Simulation summary

TASK predicts that CaLa$_3$Pd$_{12}$ in P4/mmm has a density of states within about 0.4 eV of the Fermi level of 0.338 states/eV per atom.

r²SCAN predicts that BaLuAgS$_3$ in Cmcm has an onset of strong absorption (10 per μm) of 3.599 eV, a reflectance at 589 nm of 21.54 %, a refractive index at 589 nm of 2.732, an extinction coefficient at 589 nm of 0.005, a refractive index at 193 nm of 2.153 and an extinction coefficient at 193 nm of 1.532.

AM05 gives the Zr$_{\mathrm{Co}}$ defect in CoSn$_2$ in I4/mcm (on 1 of 8 sublattice sites) a density of states within about 0.4 eV of the Fermi level of 0.624 states/eV per atom.

r²SCAN+rVV10 predicts that the V$_{\mathrm{Se}}$[0] defect (site 3 of 3) in Pt$_2$Se$_3$Te in P2/m (calculated in a cell of 24 atoms) has a density of states within about 0.4 eV of the Fermi level of 0.305 states/eV per atom.

r²SCAN gives the Kr$_{\mathrm{i}}$[0] defect in Hf$_6$NS in P$\bar{3}$1c (calculated in a cell of 32 atoms) a largest shift of a host atom of 0.290 Å.

PBEsol gives InGa4AsSb4 in R3m a calculated band gap of 0.00 eV.

TM gives Si-site vanadium in beta-SiC (6.25% V-doped) a net spin moment of the cell of 0.918 μB and a largest spin moment on one atom of 0.767 μB.

HSE03 predicts that a CsVCl$_6$(010) slab in C2/m (d$_{slab}$ = 6.9 Å) has an electron affinity of 5.86 eV.

HSE06 predicts that YLuSc$_2$InN$_5$ in C2 has an energy of mixing from Y2Sc2InN5 and Lu2Sc2InN5 in the C2 structure of -1.114 meV/atom.

HSE06 predicts that a Sc$_2$Ag$_2$SnS$_6$(010) slab in C2/m (d$_{slab}$ = 5.6 Å) has an electron affinity of 3.63 eV.

HSE06 predicts that Zr3Ag3S8 in R-3m has a density of states within about 0.4 eV of the Fermi level of 0.252 states/eV per atom.

r²SCAN predicts that Cd$_3$ZnTe$_2$Se$_2$ in C2 has a calculated band gap of 1.16 eV.

HSE06 predicts that the Pb$_{\mathrm{In}}$ defect (6-fold site) in NiIn$_3$ in P4$_2$/mnm (on 1 of 24 sublattice sites) has a substitution energy of 0.63 eV.

HSE06 gives the (110) surface of Cs2MnBr6 in Fm-3m (11.2 Å film) an electron affinity of 5.82 eV.

PBEsol predicts that the Ga$_{\mathrm{Au}}$[0] defect in AuGa$_2$Se$_4$ in P$\bar{4}$2m (28-atom simulation cell, with respect to the elemental phases) has a formation energy of -1.84 eV.

PET-OMAD-S (machine-learned potential) gives the Ga$_{\mathrm{In}}$[0] defect in InGa$_2$Te$_4$ in I$\bar{4}$ (35-atom simulation cell, with respect to the elemental phases) a formation energy of 0.04 eV.

HSE06 gives the Ru$_{\mathrm{Fe}}$ defect in ZrFeZn$_4$ in F$\bar{4}$3m (on 1 of 4 sublattice sites) (remark: doubtful: it includes the strain energy of another functional's geometry) a substitution energy of -3.29 eV.

r²SCAN predicts that LaPd6Cu6 in C2/m has a lattice constant a of 9.947 Å, a lattice constant b of 8.832 Å and a lattice constant c of 4.993 Å.

LDA predicts that the Ge$_{\mathrm{Nb}}$ defect in KNbO$_3$ in Amm2 (on 1 of 8 sublattice sites) (remark: doubtful: it includes the strain energy of another functional's geometry) has a substitution energy of 6.32 eV.

BEEF-vdW gives the La$_{\mathrm{Al}}$[0] defect in La$_2$Cu$_3$Al in P6$_3$/mmc (calculated in a cell of 36 atoms) a density of states within about 0.4 eV of the Fermi level of 0.670 states/eV per atom.

optB88-vdW gives a FePdSb$_4$(001) slab in P2$_1$/c (d$_{slab}$ = 6.4 Å) a net magnetic moment of 0.20 μB per atom.

HSE06 predicts that a (010) film of WPt2 (about 8 Å thick, with Au for the outermost Pt) has a density of states within about 0.2 eV of the Fermi level of 0.545 states/eV per atom.

r²SCAN+D4 gives the As$_{\mathrm{S}}$ defect (site 2 of 4) in Cd$_8$S$_4$SeTe$_3$ in Pm (on 1 of 8 sublattice sites) a substitution energy of 2.10 eV.

PBEsol+DMFT predicts that a (010) film of TaPt2Si3 (about 9 Å thick (on the ordered crystal's own axes), with V for the outermost Ta) has a largest lasting moment of a d shell in the paramagnet of 0.841 μB, a largest instantaneous moment of a d shell of 2.024 μB and a mass enhancement of the quasiparticles of 1.717.